Simulation summary

compound, symmetry, system, theory, remark, result
CaAs2O6, P-31m, interstitial Ca, r2SCAN with HSE06 band edges, further charges may be stable, zero phonon line (hole capture at charge 0) 3.57 eV; relaxation energy (hole capture at charge 0) 1.22 eV; mean phonon energy (hole capture at charge 0) 58 meV; lower bound on the Huang Rhys factor (hole capture at charge 0) 21.0; classical barrier to nonradiative capture (hole capture at charge 0) 1.14 eV; emission peak if radiative (hole capture at charge 0) 2.36 eV
6H-SiC, -, "Co substitutional on Si, 2b position, fractional coordinates 1/3, 2/3, 0.17", HSE06, -, zero phonon line (electron capture at charge 0) 1.51 eV; relaxation energy (electron capture at charge 0) 0.39 eV; mean phonon energy (electron capture at charge 0) 86 meV; lower bound on the Huang Rhys factor (electron capture at charge 0) 4.5; classical barrier to nonradiative capture (electron capture at charge 0) 0.81 eV; emission peak if radiative (electron capture at charge 0) 1.12 eV
Bi3TaO7, P-1, "Sn on Bi's site, site 2i at 0.27 0.54 0.87", r2SCAN with HSE06 band edges, -, zero phonon line (electron capture at charge 0) 2.61 eV; relaxation energy (electron capture at charge 0) 1.16 eV; mean phonon energy (electron capture at charge 0) 48 meV; lower bound on the Huang Rhys factor (electron capture at charge 0) 24.4; classical barrier to nonradiative capture (electron capture at charge 0) 0.45 eV; emission peak if radiative (electron capture at charge 0) 1.45 eV
sphene (CaTiSiO5), "C2/c, monoclinic", Si antisite on the Ti site, r2SCAN with HSE06 band edges, -, zero phonon line (electron capture at charge +1) 3.26 eV; relaxation energy (electron capture at charge +1) 1.48 eV; mean phonon energy (electron capture at charge +1) 69 meV; lower bound on the Huang Rhys factor (electron capture at charge +1) 21.3; classical barrier to nonradiative capture (electron capture at charge +1) 0.54 eV; emission peak if radiative (electron capture at charge +1) 1.78 eV
Zn2Ti3O8, "P4332, cubic", Ti vacancy, r2SCAN with HSE06 band edges, -, zero phonon line (hole capture at charge -2) 2.38 eV; relaxation energy (hole capture at charge -2) 1.58 eV; emission peak if radiative (hole capture at charge -2) 0.80 eV; emission width at 300 K (hole capture at charge -2) 0.68 eV
Rb2NaAl6F21, "C2, monoclinic", Al antisite on the Na site, r2SCAN with HSE06 band edges, "further charges may be stable; By its imaginary polar vibration the perfect crystal would distort at 0 K, and these numbers are for the undistorted form", zero phonon line (hole capture at charge 0) 7.22 eV; relaxation energy (hole capture at charge 0) 2.35 eV; mean phonon energy (hole capture at charge 0) 49 meV; lower bound on the Huang Rhys factor (hole capture at charge 0) 48.4; classical barrier to nonradiative capture (hole capture at charge 0) 2.53 eV; emission peak if radiative (hole capture at charge 0) 4.87 eV
Cu2ZnSnSe3S, "P1, triclinic", Sb substitutional on Sn, r2SCAN with HSE06 band edges, -, zero phonon line (hole capture at charge 0) 0.55 eV; relaxation energy (hole capture at charge 0) 0.11 eV; mean phonon energy (hole capture at charge 0) 21 meV; lower bound on the Huang Rhys factor (hole capture at charge 0) 5.4; classical barrier to nonradiative capture (hole capture at charge 0) 0.43 eV; emission peak if radiative (hole capture at charge 0) 0.44 eV
Ca5MgTe6, "C2/m, monoclinic", "Te vacancy, on the 4i (0.26, 0, 0.74) site", r2SCAN+rVV10 with HSE06 band edges, further charges may be stable, zero phonon line (hole capture at charge +1) 1.26 eV; relaxation energy (hole capture at charge +1) 0.63 eV; mean phonon energy (hole capture at charge +1) 20 meV; lower bound on the Huang Rhys factor (hole capture at charge +1) 31.4; classical barrier to nonradiative capture (hole capture at charge +1) 0.16 eV; emission peak if radiative (hole capture at charge +1) 0.63 eV
monoclinic GaAlO3, C2/m, interstitial O, r2SCAN with HSE06 band edges, -, zero phonon line (hole capture at charge -2) 3.07 eV; relaxation energy (hole capture at charge -2) 1.68 eV; emission peak if radiative (hole capture at charge -2) 1.39 eV; emission width at 300 K (hole capture at charge -2) 0.74 eV
delafossite CuInO2, "R-3m, rhombohedral", vanadium substitutional on Cu, r2SCAN with HSE06 band edges, further charges may be stable, zero phonon line (electron capture at charge +2) 1.17 eV; relaxation energy (electron capture at charge +2) 0.34 eV; mean phonon energy (electron capture at charge +2) 53 meV; lower bound on the Huang Rhys factor (electron capture at charge +2) 6.4; classical barrier to nonradiative capture (electron capture at charge +2) 0.52 eV; emission peak if radiative (electron capture at charge +2) 0.84 eV
ilmenite-type MgSnO3, -, O vacancy, r2SCAN with HSE06 band edges, further charges may be stable, zero phonon line (hole capture at charge +1) 2.44 eV; relaxation energy (hole capture at charge +1) 1.12 eV; mean phonon energy (hole capture at charge +1) 45 meV; lower bound on the Huang Rhys factor (hole capture at charge +1) 24.7; classical barrier to nonradiative capture (hole capture at charge +1) 0.39 eV; emission peak if radiative (hole capture at charge +1) 1.32 eV
Ba3Sr4O7, Immm, "Ba vacancy, site 4i at 0 0 0.15", r2SCAN with HSE06 band edges, further charges may be stable, zero phonon line (electron capture at charge -1) 2.99 eV; relaxation energy (electron capture at charge -1) 0.84 eV; mean phonon energy (electron capture at charge -1) 39 meV; lower bound on the Huang Rhys factor (electron capture at charge -1) 21.7; classical barrier to nonradiative capture (electron capture at charge -1) 1.37 eV; emission peak if radiative (electron capture at charge -1) 2.15 eV
TiGeO4, "P21/c, monoclinic", interstitial H, r2SCAN with HSE06 band edges, further charges may be stable, zero phonon line (hole capture at charge 0) 3.03 eV; relaxation energy (hole capture at charge 0) 0.65 eV; mean phonon energy (hole capture at charge 0) 87 meV; lower bound on the Huang Rhys factor (hole capture at charge 0) 7.5; classical barrier to nonradiative capture (hole capture at charge 0) 2.19 eV; emission peak if radiative (hole capture at charge 0) 2.38 eV
Al7BN8, "Cm, monoclinic", "Hf substitutional on Al, at (0.34, 0.24, 0.17) on the 4b Wyckoff position", DD-RSH-CAM, -, zero phonon line (hole capture at charge 0) 4.36 eV; relaxation energy (hole capture at charge 0) 1.11 eV; mean phonon energy (hole capture at charge 0) 85 meV; lower bound on the Huang Rhys factor (hole capture at charge 0) 13.1; classical barrier to nonradiative capture (hole capture at charge 0) 2.37 eV; emission peak if radiative (hole capture at charge 0) 3.24 eV
Y6WO12, "R-3, rhombohedral", Mg substitutional on Y, r2SCAN with HSE06 band edges, further charges may be stable, zero phonon line (electron capture at charge 0) 3.45 eV; relaxation energy (electron capture at charge 0) 1.37 eV; mean phonon energy (electron capture at charge 0) 54 meV; lower bound on the Huang Rhys factor (electron capture at charge 0) 25.3; classical barrier to nonradiative capture (electron capture at charge 0) 0.79 eV; emission peak if radiative (electron capture at charge 0) 2.08 eV
zinc-blende AlP, "F-43m, cubic", interstitial Al, HSE06, -, zero phonon line (hole capture at charge +2) 0.88 eV; relaxation energy (hole capture at charge +2) 0.15 eV; emission peak if radiative (hole capture at charge +2) 0.73 eV; emission width at 300 K (hole capture at charge +2) 0.21 eV